NiSc₂O₅ (space group Pbcn, orthorhombic) was studied in r2SCAN+U, where its net magnetic moment equals 0.00 μB per atom.
Pd₃Ge₂O₅ (space group P2/c, monoclinic) was studied in DFT-r2SCAN (remark: the magnetic order is undecided), where its net magnetic moment equals 0.08 μB per atom.
Within DFT-r2SCAN, BaAuInO₄ (space group Pnna, orthorhombic) is found to have a net magnetic moment of 0.00 μB per atom.
Y₃Ge (space group Cmcm, orthorhombic) was studied in DFT-r2SCAN, where its net magnetic moment equals 0.00 μB per atom.
Within DFT-r2SCAN, Hf2TiNbGe2 (space group P-4m2) is found to have a net magnetic moment of 0.00 μB per atom.
Within DFT-r2SCAN, Sr₂Mg₃S₅ (space group I4/mmm, tetragonal) is found to have a net magnetic moment of 0.00 μB per atom.
Within DFT-r2SCAN, Sr3ScAs3 (space group Cmcm) is found to have a net magnetic moment of 0.00 μB per atom.
Mg₂SnPBr₃ (space group P4/nmm, tetragonal) was studied in r2SCAN+rVV10, where its net magnetic moment equals 0.00 μB per atom.
PtSiS₃ (space group Pmma, orthorhombic) was studied in r2SCAN+rVV10, where its net magnetic moment equals 0.00 μB per atom.
calcium orthosilicate (space group P2₁2₁2₁, orthorhombic) was studied in DFT-r2SCAN, where its net magnetic moment equals 0.00 μB per atom.
Within DFT-r2SCAN, Rh₇IrAl₈ (space group P4/mmm, tetragonal) is found to have a net magnetic moment of 0.00 μB per atom.
AuF₄ (space group Fdd2, orthorhombic) was studied in r2SCAN+rVV10, where its net magnetic moment equals 0.00 μB per atom.
Cu₅Te₂F (space group P-3m1, trigonal) was studied in r2SCAN+rVV10, where its net magnetic moment equals 0.00 μB per atom.
Within HSEsol, In3MoO6 (space group R3) is found to have a net magnetic moment of 0.00 μB per atom.
BaRh₂SiS₆ (space group P2₁/c, monoclinic) was studied in DFT-r2SCAN, where its net magnetic moment equals 0.00 μB per atom.
Within DFT-HSE06, Ba3(AsO4)2 (space group R-3m) is found to have a net magnetic moment of 0.00 μB per atom.